Computed values

| Compound | Case | Theory | Remark | log10 of the bimolecular rate constant in cm³/(molecule·s) at 100 °C (high-pressure limit) | log10 of the bimolecular rate constant in cm³/(molecule·s) at 200 °C (high-pressure limit) | log10 of the bimolecular rate constant in cm³/(molecule·s) at 300 °C (high-pressure limit) | log10 of the bimolecular rate constant in cm³/(molecule·s) at 400 °C (high-pressure limit) |
|---|---|---|---|---|---|---|---|
| the gas-phase protolysis Rh(CH2CHCH2)(CO)2 + PH3 → Rh(PH2)(CO)2 + CH3CHCH2 | - | transition-state theory with Eckart tunneling on CCSD(T)//ωB97X-D3(BJ) | the same calculation in ωB97M-V missed its lab check on rates; its basis overbinds saddles with such heavy atoms, so the barrier is probably too low | -24.9 | -22.5 | -21.0 | -19.8 |
| oxidative addition PtCl2(CO)(g) + HF(g) → PtHCl2F(CO)(g) | - | transition-state theory with Eckart tunneling on r2SCAN-D4//ωB97X-D3(BJ) | the same calculation in ωB97M-V missed its lab check on rates; may be far slower at low pressure | -24.7 | -22.2 | -20.6 | -19.4 |
| the gas-phase protolysis WO(NH2)3F + NH3 → WO(NH2)4 + HF | - | transition-state theory with Eckart tunneling on ωB97M-V//ωB97X-D3(BJ) | this method missed its lab check on rates | -26.0 | -22.7 | -20.9 | -19.7 |
| the gas-phase ligand exchange BH(CH3)2 + SiH4 → BH2CH3 + SiH3CH3 | - | transition-state theory with Eckart tunneling on ωB97M-V//ωB97X-D3(BJ) | not checked against measurements | -27.9 | -25.0 | -23.0 | -21.6 |
| gas-phase ligand transfer Cu(acac)2 + SiCl4 -> Cu(acac)Cl + SiCl3OC(CH3)(CHC(CH3)(O)) | acac: acetylacetonate | transition-state theory with Eckart tunneling on r2SCAN-D4//ωB97X-D3(BJ) | not checked against measurements | -22.9 | -21.4 | -20.4 | -19.6 |
| gas-phase proton-transfer reaction MoF5 + N2H4 → Mo(NH2NH)F4 + HF | - | transition-state theory with Eckart tunneling on ωB97M-V//ωB97X-D3(BJ) | this method missed its lab check on rates; overstated, as the saddle lies below the reactants | -10.3 | -11.3 | -11.9 | -12.4 |
| gas-phase reaction MoH2Cp2 + Si(OCH3)(OSiH3)3 → MoH2(CH3O)Cp + Si(OSiH3)3(cyclo[CHCHCHCHCH]) | second reactant: a molecular model of a methoxy group; surface modeled: silica | transition-state theory with Eckart tunneling on PBE0-D3(BJ)//ωB97X-D3(BJ) | not checked against measurements | -47.0 | -40.8 | -36.7 | -33.8 |
| the gas-phase ligand exchange SiHF3 + BH3 → SiH2F2 + BH2F | - | transition-state theory with Eckart tunneling on PW6B95-D3(BJ)//ωB97X-D3(BJ) | not checked against measurements | -20.2 | -18.7 | -17.7 | -17.0 |
| the gas-phase ligand exchange TaI5 + Al(N(CH3)2)3 → Ta(N(CH3)2)I4 + Al(N(CH3)2)2I | - | transition-state theory with Eckart tunneling on ωB97M-V//ωB97X-D3(BJ) | not checked against measurements; in ωB97M-V at 300 °C it's limited by collisions, so only an upper bound; one step's saddle wasn't found in DFT; overstated, as the saddle lies below the reactants | -9.7 | -9.7 | -9.7 | -10.1 |
| gas-phase proton-transfer reaction RuO(NH2)2F2 + NH3 → RuO(NH2)3F + HF | - | transition-state theory with Eckart tunneling on CCSD(T)//ωB97X-D3(BJ) (ωB97X-V for some structures) | the same calculation in ωB97M-V missed its lab check on rates; its basis overbinds saddles with such heavy atoms, so the barrier is probably too low | -17.1 | -16.5 | -16.0 | -15.6 |
| Hf(N(CH3)2)4(g) + H2O2(g) → Hf(N(CH3)2)3(OOH)(g) + HN(CH3)2(g) | - | transition-state theory with Eckart tunneling on r2SCAN-D4//ωB97X-D3(BJ) | the same calculation in ωB97M-V missed its lab check on rates; part of the path wasn't followed, so the barrier may be higher; overstated, as the saddle lies below the reactants | -9.4 | -9.4 | -9.7 | -10.2 |
| gas-phase Rh(C2H4)2(acac) + SiH2Cl2 oxidative addition yielding Rh(SiH2Cl)(C2H4)2(acac)Cl | acac: acetylacetonate | transition-state theory with Eckart tunneling on r2SCAN-D4//ωB97X-D3(BJ) | the same calculation in ωB97M-V missed its lab check on rates; part of the path wasn't followed, so the barrier may be higher; may be far slower at low pressure | -23.5 | -21.8 | -20.6 | -19.8 |
| gas-phase abstraction Rh(MeCp)(chd) + O → Rh(cyclo[CH2CHCHCHCHCH])(MeCp) + OH | chd: 1,3-cyclohexadiene | transition-state theory with Eckart tunneling on PBE0-D3(BJ)//ωB97X-D3(BJ) | not checked against measurements; in ωB97M-V at 300 °C it's limited by collisions, so only an upper bound; overstated, as the saddle lies below the reactants; the pair may be trapped as a complex | -9.2 | -9.2 | -9.2 | -9.1 |
| the gas-phase reaction Ru(C2H5)Cp(CO)2 + SiCl(OSiH3)3 → RuCpCl(CO)2 + Si(OSiH3)3(CH2CH3) | second reactant: a molecular model of a chloride; surface modeled: silica | transition-state theory with Eckart tunneling on PW6B95-D3(BJ)//ωB97X-D3(BJ) | not checked against measurements | -40.0 | -35.2 | -32.1 | -29.8 |
| gas-phase abstraction reaction of NbF5 with GeH3 to give NbF4 and GeH3F | - | transition-state theory with Eckart tunneling on ωB97M-V//ωB97X-D3(BJ) | not checked against measurements | -16.0 | -15.4 | -15.1 | -14.8 |
| the gas-phase protolysis TaHBr4 + H2 → TaH2Br3 + HBr | - | transition-state theory with Eckart tunneling on r2SCAN-D4//ωB97X-D3(BJ) | the same calculation in ωB97M-V missed its lab check on rates | -30.7 | -26.6 | -24.0 | -22.1 |
| gas-phase abstraction reaction of IrCl(CO)3 with CH3 to give Ir(CO)3 and CH3Cl | - | transition-state theory with Eckart tunneling on PBE0-D3(BJ)//ωB97X-D3(BJ) | not checked against measurements; strong spin-orbit coupling is left out | -20.5 | -18.8 | -17.6 | -16.8 |
| the gas-phase protolysis Rh(EtCp)(CO)2 + N2H4 → Rh(NH2NH)(CO)2 + EtCpH | EtCpH: 1-ethylcyclopentadiene | transition-state theory with Eckart tunneling on ωB97M-V//ωB97X-D3(BJ) | this method missed its lab check on rates | -32.5 | -28.7 | -26.2 | -24.5 |
| Ni(tmeda)Cl2 + F → Ni(CH3N(CH3)CH2CHN(CH3)CH3)Cl2 + HF (gas-phase abstraction) | tmeda: tetramethylethylenediamine | transition-state theory with Eckart tunneling on PBE0-D3(BJ)//ωB97X-D3(BJ) | not checked against measurements; in ωB97M-V at 300 °C it's limited by collisions, so only an upper bound; spin-contaminated; part of the path wasn't followed, so the barrier may be higher; overstated, as the saddle lies below the reactants | -9.3 | -9.2 | -9.2 | -9.2 |
| gas-phase silylation Cu(dmap)2 + Si2H6 → Cu(SiH3)(dmap) + SiH3OCH(CH2N(CH3)2)(CH3) | dmap: 1-dimethylamino-2-propoxide | transition-state theory with Eckart tunneling on ωB97M-V//ωB97X-D3(BJ) | not checked against measurements | -20.9 | -19.8 | -19.1 | -18.5 |
| oxidative addition Ru(PF3)4(g) + HCl(g) → RuHCl(PF3)4(g) | - | transition-state theory with Eckart tunneling on PBE0-D3(BJ)//ωB97X-D3(BJ) | the same calculation in ωB97M-V missed its lab check on rates; overstated, as the saddle lies below the reactants; may be far slower at low pressure | -9.4 | -9.5 | -9.8 | -10.3 |
| vapor-phase conversion of Ta(CH3O)5 and Si2H6 into TaH(CH3O)4 and CH3OSiH2SiH3 by exchange of ligands | - | transition-state theory with Eckart tunneling on PBE0-D3(BJ)//ωB97X-D3(BJ) | not checked against measurements | -19.2 | -18.5 | -18.0 | -17.6 |
| the gas-phase oxidative addition Rh(CH2CHCH2)(CO)2 + H2S → RhH(CH2CHCH2)(SH)(CO)2 | - | transition-state theory with Eckart tunneling on PW6B95-D3(BJ)//ωB97X-D3(BJ) | the same calculation in ωB97M-V missed its lab check on rates; may be far slower at low pressure | -23.7 | -21.6 | -20.1 | -19.1 |
| gas-phase oxidative addition MoHCp(CO)2 + H2 → MoH3Cp(CO)2 | - | transition-state theory with Eckart tunneling on r2SCAN-D4//ωB97X-D3(BJ) | the same calculation in ωB97M-V missed its lab check on rates; in ωB97M-V at 300 °C it's limited by collisions, so only an upper bound; overstated, as the saddle lies below the reactants; may be far slower at low pressure | -8.8 | -8.8 | -8.7 | -8.7 |